Calculated properties

orthorhombic As2CuGa3Te2 in Fmm2, No. 42 by HSE06+D3 → calculated direct band gap 1.21 eV, calculated energy gap including spin-orbit interaction 1.01 eV, density ρ 5.82 g/cm³, energy above the convex hull of competing phases 59 meV/atom
tetragonal Au2BiPd3 in P4/mmm, No. 123 by r2SCAN meta-GGA → density ρ 14.56 g/cm³, energy above the convex hull of competing phases 40 meV/atom, atomization energy per atom 3.70 eV atom⁻¹, N(EF) 0.31 per eV per atom
rock-salt HfC in Fm-3m, (100) surface by r2SCAN meta-GGA (remark: on (100), O next to Hf, H to C and Hf) → DFT-r2SCAN reaction barrier for H2O dissociation from the adsorbed molecular precursor 0.30 eV, r2SCAN saddle-point energy for H2O dissociation -0.406 eV
Tb5Zn4Tl in P4/mmm, (001) surface by r2SCAN meta-GGA → surface energy γ 1.18 J m-2
rhombohedral B2O6SnZn in R-3, No. 148 by HSE06 hybrid DFT → calculated direct band gap 5.63 eV
CaPtAl6 in P4/mmm, (102) surface by r2SCAN meta-GGA → surface energy γ 1.11 J m-2
Zn3TeSe2 in Cc, (33-1) surface by r2SCAN+rVV10 → surface energy γ 0.50 J m-2
orthorhombic B10Ca5Rh14 in Fmmm, No. 69 by r2SCAN meta-GGA → net spin moment 0.00 μB per atom
tetragonal Cl4Rb2Se in I4/mmm, No. 139 by r2SCAN meta-GGA → net spin moment 0.00 μB per atom
Rb3(SH)S in P21/c by r2SCAN+rVV10 → separation between the STH level and the top of the valence band 0.86 eV, self-trapping energy of the hole polaron 0.37 eV
(111) alpha-Al surface by the study of adsorption in HSE06+D4 (starting from r2SCAN's structures) → energy of adsorption of chlorine from D4-corrected HSE06 -1.33 eV
(31-2) monoclinic AlFe3Mn4 surface in Cm, No. 8 by r2SCAN meta-GGA → surface energy γ 1.87 J m-2
dry ice (CO2), H interstitial defect by r2SCAN+rVV10, against HSE06's band edges → distance of the deepest charge transition level from the closer band edge 3.87 eV, donor ionization energy 4.87 eV, acceptor level above the VBM 5.34 eV, ΔE_form(H_i, q = +1) at the VBM -1.22 eV
orthorhombic Ba3S5Si in Pnma, No. 62, substitutional In impurity at the Si site by the study of a defect (r2SCAN+rVV10, against HSE06's band edges, with one trapped carrier's self-interaction removed) → formation energy of the defect with the Fermi level at mid-gap, under growth conditions that favour it -0.04 eV
BaZn2O3 in Immm by derived from HSE06, and from the study of doping limits (r2SCAN, against HSE06's band edges) → energy span from the hole-doping limit to the electron-doping limit 2.19 eV
(111) fluorite-type H2Rh surface by r2SCAN meta-GGA → vacuum work function 5.30 eV